Computed values

Ru (0001), bare, inhibitor layer of methanesulfonic acid (bound by MeSO3H → CH3SO3* + ½ H2), 1.57 nm² surface unit cell; RPBE//r2SCAN+rVV10 (remark: r2SCAN+rVV10 missed its lab check on layers' densities and losses); incremental reaction energy per molecule from 3.8 to 4.4 molecules per nm² -0.14 eV; incremental reaction energy per molecule from 4.4 to 5.1 molecules per nm² 0.78 eV; incremental reaction energy per molecule from 5.1 to 5.7 molecules per nm² 1.01 eV; incremental reaction energy per molecule from 5.7 to 6.3 molecules per nm² 3.09 eV
a-Si$_{3}$N$_{4}$ surface model with 4.3 NH$_{2}$ sites and 4.3 NH sites per nm², etch step (*N)2(*NH)Si(NH2) + HF(g) → (*N)2(*NH)SiF + NH3(g) (HF replacing NH2), Si center with Si-N distances of 1.71, 1.71, 1.81 and 1.85 Å before reaction, 1.71 Å bond cleaved, 1.16 nm² simulation cell; r2SCAN+rVV10 (remark: one patch of a glass that a learned potential made; one site of one small amorphous model; other bonds change too; the surface is metastable, as it has a lower form); zero-point correction to the activation barrier (from an intermediate) -0.09 eV; ΔZPE (separated reactants → TS) 0.13 eV
hydroxylated α-cristobalite SiO$_{2}$(101) (single silanols, 4.9 OH/nm²), adsorbed product of the step O-HfCl3* + H2O → O-HfCl2(OH)* + HCl (earlier: HfCl4 binds at O-H and loses Cl as HCl), areal coverage of 0.61 per square nanometer; r2SCAN on r2SCAN+rVV10 geometries (remark: the product may have lower forms); adsorption-induced vacuum level shift ΔE$_{vac}$ (relative to the surface without adsorbate) 0.12 eV
transition structure for formation of MoOClF$_{3}$ and SiH$_{2}$ClF via gas-phase ligand exchange of MoOF$_{4}$ with SiH$_{2}$Cl$_{2}$, singlet reaction channel; ωB97X-D3(BJ); imag. freq. (abs. value) 162 cm⁻¹; overall charge on the first reactant's atoms by Hirshfeld (stockholder) partitioning 0.01 e